We ran HSE06//r²SCAN+rVV10 on the removal of one surface atom as AlF3(g) on AlN(10-10), with one OH on each top Al and one H on each top N, after adsorbing 6.5 HF per nm² (0.93 nm² cell) (remark: not checked against measurements; a rebuilt layer, which a real surface needn't reach; an upper bound; the starting surface has a lower form) and found that its E_rem, lowest value among the sites found, any ligands sourced from the surface is 3.33 eV. We ran r²SCAN+rVV10//rev-vdW-DF2 on the reaction SiI3N(C(CH3)(NCH(CH3)2))(CH(CH3)2)* → SiI2N(C(CH3)(NCH(CH3)2))(CH(CH3)2)* + I* on Ni-terminated δ-Ni2Si(100) (axes b < a < c) (remark: not checked against measurements; a lower, chelated state may have been missed) and found that its reaction energy relative to isolated adsorbed species, without coadsorbate interactions is -2.14 eV.